{"formula": "antipolar orthorhombic (Pbca) Hf0.5Zr0.5O2 doped with 12.5 cat.% Ti", "case": "in-plane lattice fixed to the polar phase's (111) plane at 0% biaxial strain, most stable orientation of this phase, one Hf14Zr14Ti4O64 special quasirandom structure", "xc": "r2SCAN+rVV10", "mean Bader charge of Ti [e]": 2.36, "mean Bader charge of Hf [e]": 2.73, "mean Bader charge of Zr [e]": 2.69, "mean Bader charge of O [e]": -1.33}